DFT results

At the ωB97M-V//ωB97X-D3(BJ) level, the gas-phase dissociative electron attachment e⁻ + TaCl5(NH3) → TaCl4(NH3)⁻ + Cl (remark: not checked against measurements) shows a thermochemical threshold E_th(0 K) of 1.99 eV. According to B2GP-PLYP-D3(BJ)//ωB97X-D3(BJ), the gas-phase ion-pair formation e⁻ + SnCl3(OPh) → SnCl2(OPh)⁺ (rearranged) + Cl⁻ + e⁻ (remark: not checked against measurements) has a thermochemical threshold E_th(0 K) of 7.30 eV. At the CCSD(T)//ωB97X-D3(BJ) level, the gas-phase dissociative electron attachment e⁻ + SiFBr2 → SiBr2 + F⁻ (remark: not checked against measurements) shows a thermochemical threshold E_th(0 K) of 1.29 eV. At the PBE0-D3(BJ)//ωB97X-D3(BJ) level, the gas-phase dissociative electron attachment e⁻ + CHF2I → CHF2⁻ + I (remark: not checked against measurements) shows a thermochemical threshold E_th(0 K) of 1.72 eV.